LAK on r²SCAN geometries run on low-density a-InGaZnO₄ (ρ = 5.53 g/cm³), O atom (bonded to 2 In and 1 Zn; 2.59 Å from the defect) at an O vacancy holding two H (charge 0; as two H on metals; the missing O was bonded to 4 In; nearest metals In at 2.1 Å, In at 2.3 Å, In at 2.3 Å, In at 2.5 Å and Zn at 3.5 Å) (remark: such values missed their lab check; a learned potential made the glass; the structure isn't a minimum in HSE06) finished: quadrupole coupling C_Q of ¹⁷O = 4.00 MHz
HSE06 on r²SCAN geometries run on a-Ga₂O₃, O atom (bonded to 3 Ga; to 2 Ga without the defect; 3.56 Å from the defect) at interstitial H (charge -1; as a hydroxyl; nearest metals Ga at 2.4 Å, Ga at 2.4 Å, Ga at 2.8 Å, Ga at 3.0 Å and Ga at 3.3 Å) (remark: such values missed their lab check; a learned potential made the glass; metals trap two of the electrons, and in HSE06 such forms are almost never as stable as charge +1; includes a lasting rearrangement of the glass; the sign means little, as η is near 1) finished: quadrupole coupling C_Q of ¹⁷O = -4.95 MHz
HSE06 on r²SCAN geometries run on amorphous oxide with a metal composition of In:Ga:Zn = 2:1:1, O atom (bonded to 2 In and 1 Ga; to 3 In and 1 Ga without the defect; 3.72 Å from the defect) at an O vacancy (charge +2; the missing O was bonded to 3 In and 1 Zn; nearest metals Zn at 2.1 Å, In at 2.2 Å, In at 2.8 Å, In at 2.9 Å and Ga at 3.1 Å) (remark: such values missed their lab check; a learned potential made the glass; includes a lasting rearrangement of the glass) finished: quadrupole coupling C_Q of ¹⁷O = 4.24 MHz
HSE06 on r²SCAN geometries run on amorphous oxide with a metal composition of In:Ga:Zn = 2:2:1, O atom (bonded to 2 In and 2 Ga; to 2 In and 1 Ga without the defect; 2.44 Å from the defect) at interstitial H (charge -1; as H on metal; nearest metals Ga at 1.8 Å, In at 2.0 Å, In at 2.7 Å, In at 3.0 Å and Ga at 3.0 Å) (remark: such values missed their lab check; a learned potential made the glass; usually not the lowest form at this charge) finished: quadrupole coupling C_Q of ¹⁷O = 2.85 MHz
HSE06 on r²SCAN geometries run on amorphous oxide with a metal composition of In:Ga:Zn = 10:1:1, O atom (bonded to 4 In; 2.69 Å from the defect) at an O vacancy holding two H (charge +2; as one H on metal and a hydroxyl; the missing O was bonded to 4 In; nearest metals In at 2.1 Å, In at 2.2 Å, In at 2.3 Å, In at 2.3 Å and In at 3.4 Å) (remark: such values missed their lab check; a learned potential made the glass; the sign means little, as η is near 1) finished: quadrupole coupling C_Q of ¹⁷O = -1.47 MHz